Calculations on the reaction OH* + iPrOH → OiPr* + H2O (iPrOH = isopropanol) on model SiOCH: methylated a-SiO$_{2}$, 2.8 Si-CH$_{3}$ nm⁻², 1.4 OH nm⁻² (slab cell with a surface area of 1.45 nm²) with r²SCAN+rVV10 (remark: not checked against measurements; one patch of a glass that a learned potential made; the slab may have a lower form) yield a ΔE$_{r}$ for forming the adsorbed products from the non-interacting reactants of -0.57 eV, a ΔE$_{r}$ for non-interacting reactants going to non-interacting products of -0.27 eV and a ΔE$_{des}$ (gaseous product) of 0.29 eV.

Calculations on the reaction AlH2(hfac)* → AlH(hfac)* + H* on Rh(111) (hfac: hexafluoroacetylacetonate) with rev-vdW-DF2 (remark: this method puts whole depositions too far uphill) yield a reaction energy at infinite separation of the adsorbed species of -0.74 eV.

With optB88-vdW//rev-vdW-DF2, we obtain for the reaction cyclo[CH2CH2CH2CH2CH2CH2]* → cyclo[CH2CH2CH2CH2CH2CH]* + H* on Cu(111) (remark: not checked against measurements) a reaction energy at infinite separation of the adsorbed species of 1.03 eV.

With r²SCAN on r²SCAN+rVV10 geometries, we obtain for the reaction Si-O + H2O → Si-OH + H-O of one molecule with one Si-O bond in vitreous Al$_{2}$SiO$_{5}$ (min. found across such bonds) (remark: the same calculation in r2SCAN+rVV10 missed its lab check on reaction energies; a learned potential made the glass; the search is unsure in glasses with a metal) a reaction energy ΔE referenced to the isolated molecule and the bare glass, negative if favorable of -0.87 eV.

With rev-vdW-DF2, we obtain for the Mo(110) surface reaction step CH$_{3}$CH$_{2}$OH(s) + N(CH$_{3}$)$_{2}$(s) → HN(CH$_{3}$)$_{2}$(s) + CH$_{3}$CH$_{2}$O(s), with (s) denoting an adsorbed surface species (remark: not checked against measurements) a reaction energy at infinite separation of the adsorbed species of -0.86 eV.

With RPBE//rev-vdW-DF2, we obtain for the elementary step cyclo[C(CH$_{2}$CH$_{3}$)CH$_{2}$CH$_{2}$CH$_{2}$CH$_{2}$]* → cyclo[C(CH$_{2}$CH$_{3}$)CH$_{2}$CH$_{2}$CH$_{2}$CH]* + H* on the Ir(111) surface (remark: not checked against measurements) a reaction energy at infinite separation of the adsorbed species of -0.21 eV.

Calculations on F–P bond cleavage in adsorbed PF, leaving F* and P*, on CoSi$_{2}$(111) with Si termination with rev-vdW-DF2 (remark: not checked against measurements) yield a reaction energy at infinite separation of the adsorbed species of -0.67 eV.

With r²SCAN+rVV10//rev-vdW-DF2, we obtain for the surface reaction Al(CH$_{3}$)$_{2}$Br_ads → Al(CH$_{3}$)$_{2}$_ads + Br_ads on Al$_{3}$Sc(111), Al/Sc termination (remark: this method puts whole depositions too far uphill) a reaction energy at infinite separation of the adsorbed species of -0.29 eV.